Simulation summary

P-for-W substitution at the (114)[1-10] symmetric tilt grain boundary in WSi₂ with the C11b structure, substituting on the most open W site, one solute atom per 0.82 nm² by DFT (r2SCAN) (remark: not checked against measurements; the solute relaxes over 1 Å off that site) => segregation energy E_seg (zero: solute substituting in bulk WSi₂, negative: bound) -2.50 eV